Calculated properties

corundum (alumina), Fe at an interstitial site, uncharged, 2 unpaired e⁻
functional: r²SCAN
radial distance R of the 2 nearest Al atoms from Fe: 2.13 Å
spring constant along the Fe–Al axis for each of the 2 nearest Al atoms: 12.3 eV/Å²
radial distance R of the 6 nearest O atoms from Fe: 2.13 Å
spring constant along the Fe–O axis for each of the 6 nearest O atoms: 5.7 eV/Å²